Calculated properties

[r2SCAN] α-quartz SiO2 (P3221), Mg on Si's site next to S on O's site, in its lowest form at each charge (remark: not checked against measurements): trap level Et − Ev (0/-) = 2.95 eV, linear pressure coefficient of ε(0/-1) − E_VBM = 82 meV/GPa, pressure coefficient of the depth of the (0/-1) charge transition level below the conduction band edge = 12 meV/GPa
[r2SCAN] rutile GeO2 (P42/mnm), Ar migration by the interstitial mechanism, path: the lowest for long-range travel along one line, charge 0 (remark: not checked against measurements): diffusion barrier = 0.24 eV, activation volume for migration (positive when the barrier increases with pressure) = 1.8 Å^3, dE_m/dε for in-plane biaxial strain, (001) plane (ε > 0 in tension) = -45 meV/%, smallest signed change in migration barrier per unit tensile strain over all orientations, uniaxial stress along [100] = -56 meV/%, largest (most positive) strain coefficient of the migration energy among orientations, under uniaxial tension along [100] = 33 meV/%
[PBE0-D3(BJ)] gas-phase reaction MoF4 + NH3 → MoF3(NH2) + HF (remark: not checked against measurements): entropy change of the reaction at 298 K and 1 bar = 8 J/(mol K)
[HSE06 (relaxed in HSE06) + transition-state theory with r2SCAN prefactors] interstitial H in non-crystalline Ga-Sn oxide of metal ratio Ga:Sn = 1:1, averaged over sites (remark: a learned potential made the glass; not checked against measurements; only 5 of 12 sites gave a value): log10(rate/s⁻¹) at T = 100 °C, hydroxyl formation from H bound to metal, lowest-barrier hop, defect charge -1 = 4.5, log10(rate/s⁻¹) at T = 250 °C, hydroxyl formation from H bound to metal, lowest-barrier hop, defect charge -1 = 7.0, log10(rate/s⁻¹) at T = 400 °C, hydroxyl formation from H bound to metal, lowest-barrier hop, defect charge -1 = 8.4
[r2SCAN+rVV10] clean c(4×4)β surface of AlAs(001), reaction In(CH3)3(g) → In(CH3)2* + CH3* (dissociative adsorption) at the two atoms of one dimer (bare As and bare As), central dimer of the block, 1.28 nm² supercell: zero-point vibrational energy (ZPVE) correction to the adsorption energy prior to reaction = 0.02 eV
[r2SCAN] IrO2 (P42/mnm), I trapped at a vacancy of Ir, I next to 6 O: I LVM energy (lowest of 3 modes, fixed host) = 22 meV, I vibrational energy ħω (middle of three modes, frozen host lattice) = 26 meV, energy of the highest of the three local vibrational modes of I in a frozen host lattice = 26 meV
[r2SCAN+rVV10] bare Ru(0001), band of the skeletal bend at C bonded to O, Ru and W (mixed with the skeletal bend at W bonded to four C and four Ru; the lower in wavenumber of 2 such; one mode per cell) at the reacting site after the step W(CO)5* → W(CO)4* + CO* (earlier: W(CO)6 dissociates at its bond to CO), 1.0 nm² cell (remark: not checked against measurements; the product may have lower forms): IR intensity per cell from the dynamic dipole normal to the surface = 0.2 km/mol
[HSE06] ordered Hf0.5Zr0.5O2 (Pc), Ga_Hf–V_O complex, polar orthorhombic phase, Hf and Zr in alternate (001) planes, charge -2, spin 1/2, on the O site with 2 Hf and 1 Zr at a mean 2.11 Å, about C1 symmetry, nucleus: Zr with 7 O at 2.04 to 2.25 Å, 3.52 Å from the atom with the most spin: integrated spin magnetization in the atom's Voronoi volume = 0.011 electrons, Ns↑ − Ns↓ in the atom's PAW sphere = 0.002 electrons, Nd↑ − Nd↓ in the atom's PAW sphere = 0.009 electrons
[HSE06 on r2SCAN geometries] amorphous GaZnO_x (Ga/Zn = 1/1), O atom (bonded to 3 Ga; 3.60 Å from the defect) at interstitial H (charge +1; as a hydroxyl; nearest metals Zn at 2.3 Å, Ga at 2.6 Å, Ga at 2.6 Å, Zn at 2.6 Å and Zn at 2.7 Å) (remark: such values missed their lab check; a learned potential made the glass): oxygen-17 quadrupolar coupling C_Q = 6.52 MHz
[LAK on r2SCAN geometries] amorphous form of In2O3, O atom (bonded to 4 In at 2.19 Å), melt-quench model no. 7, without defects (remark: such values missed their lab check; a learned potential made the glass): oxygen-17 quadrupolar coupling C_Q = 2.08 MHz
[r2SCAN+rVV10] Cl-decorated V_O near the interface between amorphous HfO2 and monolayer WSe2, distance from interface 1 into the amorphous HfO2: 2.0 Å (remark: one site in one model; shallow levels aren't counted): lowest-energy charge state throughout the monolayer WSe2 gap = 1 e
[HSE06 (partly with r2SCAN force constants) + T-matrix and Boltzmann transport] silicon-I, I_Si, q = +2, 1 unpaired spin, defect density 1e20 cm⁻³, without phonon-carrier scattering (remark: the same calculation in r2SCAN missed its lab check on dopants that give free carriers; leaves out scattering by the defect's spin or reorientation; from a small supercell, whose images affect the defect strongly): average phonon-defect scattering rate at 1 THz due to force-constant changes only = 0.49 ns⁻¹, average phonon-defect scattering rate at 1.5 THz due to force-constant changes only = 2.9 ns⁻¹, average phonon-defect scattering rate at 2 THz due to force-constant changes only = 12 ns⁻¹, average phonon-defect scattering rate at 3 THz due to force-constant changes only = 250 ns⁻¹, average phonon-defect scattering rate at 4 THz due to force-constant changes only = 150 ns⁻¹, average phonon-defect scattering rate at 6 THz due to force-constant changes only = 120 ns⁻¹
[HSE06 on r2SCAN geometries] amorphous Ga-Zn oxide (Ga:Zn = 1:2), O atom (of those within 4 Å) whose 1s level changes most at an O vacancy (charge 0) (remark: such values missed their lab check; a learned potential made the glass; some sites include a lasting rearrangement of the glass): site-averaged magnitude of C_Q for ¹⁷O coordinated to 1 Ga and 3 Zn (5 sites) = 3.45 MHz, size of the quadrupole coupling C_Q of ¹⁷O, mean over the 8 sites where it's bonded to 4 Zn = 2.51 MHz
[DD-r2SCAN] α-Al2O3 (R-3c), Re on Al's site, in its lowest form at each charge (remark: the supercell may bias an open shell's anisotropy; not checked against measurements): slope of the defect formation energy versus biaxial strain in the (001) plane (tensile positive) for charge state 0 = -239 meV/%, rate of change of the formation energy with uniaxial-stress tensile strain along [100], q = 0, lowest value over orientations = -91 meV/%, dE_f/dε for uniaxial stress ∥ [100] (ε > 0 in tension, q = 0, max. over orientations) = -73 meV/%
[r2SCAN] amorphous Ga-Zn oxide (Ga:Zn = 5:1), O atom (bonded to 3 Ga; 2.66 Å from the defect) (the higher in shift of 2 such) at an O vacancy holding two H (charge 0; as two H on metals; the missing O was bonded to 3 Ga; nearest metals Ga at 1.7 Å, Ga at 1.9 Å, Ga at 2.3 Å, Ga at 3.3 Å and Ga at 3.4 Å) (remark: not checked against measurements; a learned potential made the glass; with the core hole its sign may differ): initial-state chemical shift of the O 1s binding energy from its mean in the defect-free film = 0.31 eV, O 1s binding energy shift without final-state effects, relative to the same atom in the absence of the defect = -0.21 eV
[DD-RSH-CAM] Ga7AlAs8 (F-43m), Si on Ga's site, an ordered alloy, on the 4a site with 4 As neighbours at a mean 2.46 Å (remark: spin-orbit coupling matters here, and is left out; a less sure level; may be too deep; this method missed its lab check): trap level Et − Ev (+/0) = 1.66 eV, trap depth Ec − Et (+/0) = 0.05 eV
[LDA] polar orthorhombic (Pca21) HfO2 with V on 12.5% of the cation sites and N on 6.25% of the anion sites, fully relaxed, single Hf28V4O60N4 SQS (remark: not checked against measurements): calculated band gap (counting any defect levels) = 1.95 eV
[HISS] zinc-blende Si0.5Ge0.5, Cu_Si, atomically ordered alloy, net magnetization 1 μB/cell (q = 0), 0 μB/cell (q = -1) (remark: the spin is unsure; a lower electronic state was found; such values missed their lab check): relaxation energy in charge state 0, from the equilibrium geometry of charge state -1 = 0.14 eV, Huang–Rhys factor S for relaxation in charge state 0 from the geometry of charge state -1 = 12, effective harmonic phonon energy of the q = 0 potential energy curve in the 0/-1 configuration coordinate diagram = 11 meV, relaxation energy in charge state -1, from the equilibrium geometry of charge state 0 = 0.23 eV, Huang–Rhys factor S for relaxation in charge state -1 from the geometry of charge state 0 = 17, effective harmonic phonon energy of the q = -1 potential energy curve in the 0/-1 configuration coordinate diagram = 13 meV
[HSE06 on r2SCAN geometries] amorphous mixed oxide of indium, gallium and zinc in the atomic proportions 3:2:1, In atom (bonded to 5 O and 1 H; to 6 O without the defect; 2.23 Å from the defect) at interstitial H (charge -1; as H on metal; nearest metals In at 1.8 Å, In at 2.2 Å, Ga at 3.0 Å, Zn at 3.6 Å and In at 3.7 Å) (remark: such values missed their lab check, which had only other elements; a learned potential made the glass; usually not the lowest form at this charge; includes a lasting rearrangement of the glass): ¹¹⁵In nuclear quadrupole coupling constant (C_Q) = -248 MHz
[HISS] β-Si3N4 (P63/m), Al on Si's site next to a vacancy of N, on the N site with 3 Si neighbours at a mean 1.73 Å, net spin 0 μB at charge 0 and 1 μB at charge -1 (remark: such values missed their lab check): luminescence band width at 0 K for capture of an electron by the defect with charge 0 = 0.58 eV, PL band width W(0 K) for hole capture by the -1 state = 0.56 eV
[ωB97X-D3(BJ)] gas-phase ligand exchange SiH2I2 + Si(CH3)3(N(CH3)2) → SiH2IN(CH3)2 + SiI(CH3)3: activation entropy at 298 K and 1 bar relative to the separated reactants on the singlet surface = -222.7 J/(mol K), ZPE(TS) − ΣZPE(isolated reactants) for the singlet path = 14.5 kJ mol⁻¹
[r2SCAN on PBEsol geometries] Cu (copper) (Fm-3m), random distribution of Ar on the Cu sublattice, 2.9 defects per 100 lattice sites (remark: the lattice partly rebuilt itself on relaxing; a cell changed shape, which a film might not allow): Fermi-level DOS per atom = 0.28 states/(eV atom)
[harmonic transition-state theory on rev-vdW-DF2] reaction NH3* + F* → NH2* + HF* on the Si/Ti-terminated Ti5Si3(0001) surface (remark: this method missed its lab check on barriers; the program warned about an electronic state): log10 of the forward rate constant in site⁻¹ s⁻¹ at 200 °C and unit coverages = -7.9, log10 of the forward rate constant in site⁻¹ s⁻¹ at 300 °C and unit coverages = -4.1, log10 of the forward rate constant in site⁻¹ s⁻¹ at 400 °C and unit coverages = -1.4, log10 of the site-normalized backward rate constant in s⁻¹ at unit coverages, 300 °C = 9.5
[CCSD(T)//ωB97X-D3(BJ)] gas-phase ligand exchange between Sn(CH3)4 and Si2H6 to form SnH(CH3)3 and CH3SiH2SiH3 (remark: not checked against measurements; its basis overbinds saddles with such heavy atoms, so the barrier is probably too low): activation enthalpy ΔH‡ at 298 K for the singlet pathway from isolated reactants = 246.3 kJ mol⁻¹